{"formula": "LuCu3S3", "sg": "R-3", "xc": "DFT (r2SCAN)", "shear elastic modulus [GPa]": 41, "elastic modulus [GPa]": 105}
{"formula": "HgFe2(AsO4)2(OH)2", "sg": "P21/c", "xc": "r2SCAN+U", "shear elastic modulus [GPa]": 43, "elastic modulus [GPa]": 111}
{"formula": "Sr2Zn3O5", "sg": "Immm", "xc": "DFT (r2SCAN)", "shear elastic modulus [GPa]": 58, "elastic modulus [GPa]": 150}
{"formula": "LiSnF3", "sg": "P21/c", "xc": "r2SCAN+rVV10", "shear elastic modulus [GPa]": 14, "elastic modulus [GPa]": 36}
{"formula": "antiperovskite Nd3InC", "xc": "DFT (r2SCAN)", "shear elastic modulus [GPa]": 50, "elastic modulus [GPa]": 119}
{"formula": "InTaS2", "sg": "P-6m2", "xc": "DFT (r2SCAN)", "shear elastic modulus [GPa]": 32, "elastic modulus [GPa]": 81}
{"formula": "Ga2GeSe", "sg": "I-42d", "xc": "DFT (r2SCAN)", "shear elastic modulus [GPa]": 36, "elastic modulus [GPa]": 89}
{"formula": "Li4GeO4", "sg": "Cmcm", "xc": "DFT (r2SCAN)", "shear elastic modulus [GPa]": 54, "elastic modulus [GPa]": 135}
{"formula": "ordered CuAlTe1.5Se0.5", "sg": "C2", "xc": "DFT (r2SCAN)", "shear elastic modulus [GPa]": 28, "elastic modulus [GPa]": 73}
{"formula": "CaFeTeO6", "sg": "P312", "xc": "r2SCAN+U", "shear elastic modulus [GPa]": 51, "elastic modulus [GPa]": 132}
{"formula": "PtAu", "sg": "R-3m", "xc": "r2SCAN+rVV10", "shear elastic modulus [GPa]": 51, "elastic modulus [GPa]": 143}
{"formula": "Ag2MnSnS4", "sg": "I-4", "xc": "DFT (r2SCAN)", "shear elastic modulus [GPa]": 14, "elastic modulus [GPa]": 39}
{"formula": "Sc2GeO5", "sg": "C2/c", "xc": "DFT (r2SCAN)", "shear elastic modulus [GPa]": 58, "elastic modulus [GPa]": 151.3}
{"formula": "PbMn2Cl6", "sg": "P-31m", "xc": "r2SCAN+U+rVV10", "shear elastic modulus [GPa]": 14, "elastic modulus [GPa]": 38}
{"formula": "Pd5Se", "sg": "C2/m", "xc": "DFT (r2SCAN)", "shear elastic modulus [GPa]": 37, "elastic modulus [GPa]": 102}
{"formula": "NaRhBi", "sg": "Pnma", "xc": "r2SCAN+rVV10", "shear elastic modulus [GPa]": 20, "elastic modulus [GPa]": 56}